Calculations on a free-standing Hf0.5Zr0.5O2 slab (parent phase: polar orthorhombic Pca21, orientation: (101), cation layers: 7) (P ∥ c, alternating Hf/Zr planes, unpassivated) with r2SCAN on r2SCAN+rVV10 geometries (remark: not checked against measurements) yield an energy of the crystal that it was cut from relative to the bulk monoclinic (P21/c) phase of 54.6 meV per cation and a vacuum level at the polarization's positive face minus that at its negative face of -1.92 eV.

Calculations on SiH2Cl2* → SiHCl2* + H* on Si-terminated C54-TiSi2(111) with 8.8 Br/nm² preadsorbed (surface cell area 1.36 nm²) with r2SCAN+rVV10//rev-vdW-DF2 (remark: the same calculation in rev-vdW-DF2 missed its lab check on clean surfaces' barriers; the surface itself rearranges; the layer rearranges into a higher form than its reference, and a lower one may exist; an adsorbed state may be short-lived; the layer has a lower arrangement that the search missed; counts from the reactant's rearranged layer; the top may be too high, as its layer is in a higher form than the reactant's; the search may have missed a lower arrangement of the layer; may include a further rebuilding of the surface; the layer is metastable) yield a reverse activation barrier from the separately adsorbed products of 1.56 eV.

Calculations on monoclinic (P21/c) HfO2 with Gd on 6.25% of the cation sites and compensating vacancies on 1.56% of the O sites (clamped to the polar phase's (111) plane at -2% biaxial strain, in its own lowest orientation, one quasi-random Hf30Gd2O63 cell) with r2SCAN+rVV10 (remark: the monoclinic phase is strongly distorted) yield a density of 10.084 g/cm³ and an effective polar phonon frequency of 294 cm-1.

With ωB97M(2)//PBE0-D3(BJ), we obtain for the gas-phase reaction Ga(NEt2) → Ga(NHEt) + C2H4 (remark: not checked against measurements; a lower saddle may have been missed) an activation enthalpy at 298 K (one step) of 279.1 kJ/mol.